Calculated properties

[ωB97M-V/SMD//B3LYP-D4] the fourth transition state in the aqueous cleavage of the Si-B bond of SiF3-BH3⁻ (a cluster model of boron-doped silicon) by OH⁻, 3 further explicit waters, etchant at 1 mol/L, associative path; at this point: Si-B breaks (remark: continuum solvation is poor at so high a charge): Wiberg bond order (WBO) of the silicon–boron bond to the leaving group = 0.18, intrinsic atomic orbital partial charge on the central silicon atom = 1.95 e, IAO partial charge of the leaving boron atom = -0.41 e